Simulation summary

Sr₃Ru₄O₁₂ in No. 139 / DFT-r2SCAN / μ_0M_s: 0.50 T / spin polarization of the density of states at the Fermi level: -86 %
Ti₄W₂Ge₃C₃ in No. 15 / DFT-r2SCAN / 3d orbital population per Ti atom (occupied states): 2.9 / occupied Ti 3d band centre relative to E_F: -2.89 eV / 5d orbital population per W atom (occupied states): 4.9 / occupied W 5d band centre relative to E_F: -3.83 eV / 4s orbital population per Ge atom (occupied states): 1.4 / occupied Ge 4s band centre relative to E_F: -9.12 eV
K3MoO4F in Pnma / DFT-r2SCAN / atomic volume: 19.7 Å³/atom
Sr₂ZnAs₂ in No. 187 / r2SCAN+rVV10 / shear modulus of elasticity: 27.7 GPa / E: 68.5 GPa / Poisson ratio: 0.24 / mass density: 4.77 g/cc / hydrostatic bulk modulus: 41.2 GPa / A_U: 0.19